* In2GaTe3 [P-3m1], neutral In interstitial, supercell size: 24 atoms, reference: pure elements: optB86b-vdW (remark: doubtful: it includes the strain energy of another functional's geometry) formation energy 1.3 eV
* Y3MnAlPS6 [P1], pair in the middle configuration: PBEsol (remark: not the ground state; doubtful) pair interaction energy (negative = attractive) 0.554 eV
* Ge3Si [Pmma], Ge-site C (site 1 of 3), 1 of 24 replaced: r2SCAN+SOC substitution energy E_sub 2.2 eV
* TaPtSe3Te [Cm]: LDA electronic density of states near the Fermi level (within about 0.4 eV) 0.477 states/eV per atom
* Ti3Cu [Pm-3m], Ti-site W, 1 of 24 replaced: PET-OMat-S (machine-learned potential) substitution energy E_sub 0.2 eV
* MgAu8Al2 [C2/m]: r2SCAN electronic density of states near the Fermi level (within about 0.4 eV) 0.230 states/eV per atom
* MgLaCu2Ga2 [P-3m1]: r2SCAN unit-cell parameter a 4.271 Å, c-axis length 7.151 Å, crystal density 6.316 g/cm3, nearest-neighbor distance averaged over all atoms 2.652 Å, shortest interatomic distance 2.476 Å
* LaYO3 [R-3]: MACE-MPA-0 (machine-learned potential) bulk elastic modulus 117 GPa
* GeS, neutral Ge monovacancy in a sheet, calculated in a cell of 32 atoms: HSE06 calculated largest spacing between adjacent energy levels near the Fermi level 1.824 eV, calculated E_LUMO − E_HOMO 1.824 eV
* BeCd2Te3 [Cmc21]: HSE06 atomic volume 30 A^3/atom
* La4In2O [I4/mmm]: HISS calculated band-gap energy 0.0 eV
* MgZn2O3 (010) [Cc], d_slab = 4.8 Å: HSE06 CBM depth below vacuum 3.0 eV